{"compound": "HfNb₂Mo", "space_group": "Immm", "method": "HSE06 hybrid DFT", "remark": "doubtful: it includes the strain energy of another functional's geometry", "ΔHf [eV per atom]": 0.0}
{"compound": "RbLi₂SbBr₆", "space_group": "R-3", "method": "PET-MAD-S 1.6 (machine-learned potential)", "ΔHf [eV per atom]": -1.5}
{"compound": "Mg₂SnGeP₄", "space_group": "I-4", "method": "PET-MAD-S 1.6 (machine-learned potential)", "ΔHf [eV per atom]": -0.4}
{"compound": "MgIn₂Sc₃Cu₆", "space_group": "Immm", "method": "DFT (PBEsol)", "ΔHf [eV per atom]": -0.3}